Relaxed structures from a DFT study of these cases:
- solid Fe(C13H21)(P5) (C13H21 has SMILES CC(C)(C)c1cc[c-](C(C)(C)C)c1); molecular crystal, an ordered model of a disordered crystal
- gaseous Fe(C13H21)(P5) (C13H21 has SMILES CC(C)(C)c1cc[c-](C(C)(C)C)c1); an ordered model of a disordered crystal

They can include metastable forms, forms that only their symmetry keeps from distorting, and reference structures, such as a clean host or a free molecule. Many lattices were held, and may come from another functional.

The crystal (Fe(C13H21)(P5)), relaxed in rev-vdW-DF2 with the lattice free:
{"group": "Pca2_1", "cell": {"a": 18.624, "b": 6.528, "c": 14.017}, "sites": [["C", "4a", 0.0005, 0.0375, 0.2565], ["C", "4a", 0.027, 0.2405, 0.274], ["C", "4a", 0.0302, 0.6504, 0.8201], ["C", "4a", 0.0707, 0.9779, 0.7938], ["C", "4a", 0.0902, 0.7847, 0.8351], ["C", "4a", 0.1039, 0.3134, 0.2642], ["C", "4a", 0.1085, 0.5464, 0.2501], ["C", "4a", 0.1337, 0.822, 0.9981], ["C", "4a", 0.1403, 0.2586, 0.36], ["C", "4a", 0.1443, 0.2028, 0.1839], ["C", "4a", 0.1549, 0.7439, 0.8978], ["C", "4a", 0.1724, 0.5143, 0.9041], ["C", "4a", 0.2213, 0.8645, 0.8651], ["Fe", "4a", 0.0666, 0.7561, 0.6882], ["H", "4a", 0.028, 0.4903, 0.8417], ["H", "4a", 0.0292, 0.9155, 0.2199], ["H", "4a", 0.0808, 0.594, 0.1843], ["H", "4a", 0.085, 0.7443, 0.0243], ["H", "4a", 0.0852, 0.6298, 0.3112], ["H", "4a", 0.1045, 0.1138, 0.79], ["H", "4a", 0.1138, 0.3361, 0.4203], ["H", "4a", 0.1214, 0.2393, 0.1135], ["H", "4a", 0.1231, 0.988, 0.9965], ["H", "4a", 0.1269, 0.4265, 0.9335], ["H", "4a", 0.1386, 0.0921, 0.3728], ["H", "4a", 0.1433, 0.0352, 0.1935], ["H", "4a", 0.1653, 0.5923, 0.2441], ["H", "4a", 0.1779, 0.793, 0.0487], ["H", "4a", 0.1864, 0.4515, 0.8335], ["H", "4a", 0.1969, 0.3071, 0.3583], ["H", "4a", 0.2011, 0.2509, 0.1837], ["H", "4a", 0.211, 0.0308, 0.8648], ["H", "4a", 0.2185, 0.4912, 0.9523], ["H", "4a", 0.234, 0.8361, 0.4151], ["H", "4a", 0.2389, 0.819, 0.7932], ["P", "4a", 0.0094, 0.617, 0.5513], ["P", "4a", 0.0523, 0.9173, 0.5377], ["P", "4a", 0.0861, 0.4287, 0.622], ["P", "4a", 0.1578, 0.9139, 0.5976], ["P", "4a", 0.1795, 0.6094, 0.644]]}

A free molecule (13 C, 1 Fe, 21 H and 5 P atoms), relaxed in rev-vdW-DF2:
40
pbc="F F F"
H 2.516 2.514 0.306
H 2.064 3.459 1.752
H 0.845 3.109 0.495
H -0.092 0.825 3.35
H -0.664 2.152 2.301
H 0.584 2.465 3.525
H 2.362 -0.045 3.077
H 2.909 1.641 3.264
H 3.416 0.702 1.844
H -1.286 1.693 -2.47
H -1.962 0.784 -3.851
H -0.215 0.7 -3.494
H -3.013 0.591 -0.968
H -3.635 -0.339 -2.347
H -3.122 -1.188 -0.867
H -1.554 -2.647 -2.372
H -0.402 -1.835 -3.469
H -2.148 -1.719 -3.773
H 2.752 -0.645 0.104
H 1.29 -1.616 -1.93
H -1.308 0.913 0.504
P 0.276 -1.927 2.987
P 1.57 -3.065 1.741
P -1.669 -1.937 2.124
P 0.412 -3.835 0.129
P -1.591 -3.168 0.39
C 1.712 2.699 1.036
C 0.221 1.723 2.797
C 2.577 0.886 2.533
C -1.217 0.753 -3.04
C -2.892 -0.345 -1.535
C -1.385 -1.746 -2.98
C 1.335 1.4 1.79
C -1.481 -0.471 -2.129
C 1.705 -0.417 -0.083
C 0.928 -0.934 -1.164
C -0.432 0.394 0.123
C 0.872 0.434 0.717
C -0.406 -0.415 -1.061
Fe 0.128 -1.54 0.643
